compound, space group, method, remark, volume [Å³/atom]
MoO6Te, P4mm, PBE+U, -, 13.9
AgHgS, Cmcm, PET-OMAD-S (machine-learned potential), doubtful: it relaxed to a cell whose proportions differ from the given one's by over 8%, 24.3